DFT results

Task: estimate the r²SCAN result for Zr2P (Pnma).
Answer: electric field gradient Vzz at P 3.05 ×10²¹ V/m² and EFG asymmetry (P) 0.16

Q: What does r²SCAN give for Ti5NiPd4 (P4/mmm)?
A: The electric field gradient Vzz at Ni is -0.28 ×10²¹ V/m², the EFG asymmetry (Ni) is 0.00, the Ni quadrupolar coupling magnitude is 1.12 MHz and the position of the highest-frequency peak in the nickel NQR spectrum is 0.558 MHz.

Q: What does r2SCAN+U give for Mg3FeO6 (R-3)?
A: The electric field gradient Vzz at Mg is -0.90 ×10²¹ V/m², the EFG asymmetry (Mg) is 0.40, the Mg quadrupolar coupling magnitude is 4.35 MHz and the position of the highest-frequency peak in the magnesium NQR spectrum is 1.27 MHz.

Q: What does r²SCAN give for KBCF6 (P21/c)?
A: The electric field gradient Vzz at K is 0.74 ×10²¹ V/m², the EFG asymmetry (K) is 0.84, the K quadrupolar coupling magnitude is 1.08 MHz, the position of the highest-frequency peak in the potassium NQR spectrum is 0.601 MHz, the electric field gradient Vzz at B is -1.12 ×10²¹ V/m² and the EFG asymmetry (B) is 0.05.